{"compound": "addition reaction MoO₂Br₂ + H₂S → MoO(OH)(SH)Br₂ in the gas phase", "method": "transition-state theory with Eckart tunneling on ωB97M-V//ωB97X-D3(BJ)", "remark": "not checked against measurements; may be far slower at low pressure", "log10 rate constant (cm3 molecule-1 s-1, 100 °C, high-P limit)": -26.6, "log10 rate constant (cm3 molecule-1 s-1, 200 °C, high-P limit)": -24.0, "log10 rate constant (cm3 molecule-1 s-1, 300 °C, high-P limit)": -22.2, "log10 rate constant (cm3 molecule-1 s-1, 400 °C, high-P limit)": -20.9}
{"compound": "unsaturated bond on a Si atom bonded to three C atoms, close to the interface of SiO₂ on the polar faces of 4H-SiC, model 3", "system": "0.6 Å into the 4H-SiC from interface 1, the Si face, (0001), of 4H-SiC against SiO2, total charge 0, reaction: Si• + HF → Si-F + H", "method": "LC-ωPBE", "remark": "one path at one site in one model; the released atom ends up bonded, not free; not checked against measurements", "IS energy referenced to the separated reactants, neutral dangling bond and gas-phase HF [eV]": -0.09, "apparent reaction barrier measured from the isolated neutral dangling bond and gaseous HF [eV]": 1.04, "final-state energy relative to the isolated neutral dangling bond and gas-phase HF [eV]": -3.04}
{"compound": "H₂ adsorbed on a bare GaN(10-10) slab", "system": "molecular adsorption, coverage 1.01 nm⁻²", "method": "ωB97M-V//r2SCAN+rVV10", "remark": "not checked against measurements; at best metastable, as a reacted form is lower in r2SCAN+rVV10", "adsorption energy E_ads (negative = exothermic) [eV]": -0.19}
{"compound": "tantalum nitride (TaN)", "space_group": "P-62m", "system": "chromium incorporated on the tantalum sublattice (Cr(Ta)), lowest of the nonequivalent sites, elemental-reference or zero-vacancy-energy bounds for the rich limits, equilibrium with other compounds disregarded", "method": "optB86b-vdW on r2SCAN geometries", "remark": "not checked against measurements; may not be converged with the cell's size", "heat of solution of bulk chromium at the Ta-rich limit [eV]": 1.78, "heat of solution of bulk chromium at the N-rich limit [eV]": -0.90}
{"compound": "perovskite SrTiO₃:Ba,Zr (6 Ba_Sr + 6 Zr_Ti per 8 f.u.)", "system": "Cm (No. 8), single SQS cell at zero stress, a ≤ b ≤ c in the pseudocubic setting", "method": "LDA", "remark": "not checked against measurements; the cell is polar, so this may be a frozen ferroelectric's response; omits the quantum motion that keeps real SrTiO3 non-polar; includes local shifts around the defects", "polarization P from ionic displacements and formal charges [μC/cm2]": 7.8}
{"compound": "reaction MoH2Cp2* → MoHCp2* + H* on Si-terminated tetragonal MoSi2(112) precovered with 4.8 I per nm²", "system": "A = 1.65 nm²", "method": "r2SCAN+rVV10//rev-vdW-DF2", "remark": "the same calculation in rev-vdW-DF2 missed its lab check on clean surfaces' barriers; the surface itself rearranges; the layer rearranges into a higher form than its reference, and a lower one may exist; any barrier to entering the layer is left out", "TS energy vs. gas-phase reactant [eV]": -0.42}
{"compound": "diffusion of the pair of substitutional Co and a vacancy on Ni sites along the Σ3 (111)[1-10] symmetric tilt grain boundary in CsCl-type NiAl", "method": "r2SCAN", "remark": "not checked against measurements", "defect segregation energy with respect to bulk NiAl (negative = bound) [eV]": -0.32}
{"compound": "gas-phase ion-pair formation e⁻ + SbCl3(NMe3) → SbCl2(NMe3)⁺ + Cl⁻ + e⁻", "method": "ωB97M-V//ωB97X-D3(BJ)", "remark": "not checked against measurements", "reaction threshold energy from thermochemistry at 0 K [eV]": 5.91}
{"compound": "bare C54-TiSi2(001)", "system": "surface Si atom (bonded to 3 Si and 4 Ti, and to C of the adsorbate; level with the adsorbate-free surface's top heavy atom) beside intact adsorbed HCHO, coverage 0.64 per nm²", "method": "r2SCAN ΔSCF on r2SCAN+rVV10 geometries", "remark": "its lab check passed, but had no case like this; the thin slab distorts; the surface is metastable, as it has a lower form", "EB(Si 2p3/2) (EF = 0, calibrated to one experimental line) [eV]": 99.29, "XPS chemical shift of Si 2p3/2 from the substrate component [eV]": 0.32, "initial-state contribution to the substrate-referenced silicon 2p3/2 binding-energy shift [eV]": 0.28, "Si 2p3/2 core-level shift from the substrate line (final-state part only) [eV]": 0.04}
{"compound": "hydroxyl-covered β-Ga₂O₃(010) slab with 5.8 terminal and 5.8 bridging OH per nm² of surface", "system": "O atom (in HO2; bonded to O, and to Ga of the surface; accepting an H bond from O) of the adsorbed product of the step OH* + H2O2 → OOH* + H2O, θ = 0.73 nm⁻²", "method": "r2SCAN on r2SCAN+rVV10 geometries", "remark": "the product may have lower forms", "ground-state Bader charge of O [e]": -0.64}
{"compound": "perovskite BaTiO₃ with 1 Mg and 1 W both substituting for Ti per 8 formula units", "system": "lowest-energy config. found, stress = 0, SG Cm, pseudocubic a ≤ b ≤ c", "method": "LDA", "remark": "not checked against measurements; includes local shifts around the defects", "mean Ti polar displacement ⟨ua⟩ [Å]": 0.048, "mean Ti polar displacement along the b axis [Å]": 0.048, "mean polar off-centring of titanium along the c axis [Å]": 0.084}
{"compound": "a-In-Ga-O (cation ratio In:Ga = 3:1)", "system": "O atom (bonded to 2 In and 1 Ga; 3.33 Å from the defect) at an O vacancy (charge 0; the missing O was bonded to 2 In and 2 Ga; nearest metals Ga at 1.7 Å, In at 2.3 Å, Ga at 2.4 Å, In at 2.5 Å and Ga at 3.5 Å)", "method": "LAK on r2SCAN geometries", "remark": "such values missed their lab check; a learned potential made the glass; the structure isn't a minimum in HSE06; it may ionize in a larger cell", "¹⁷O quadrupole coupling C_Q (eQV_zz/h) [MHz]": 5.91}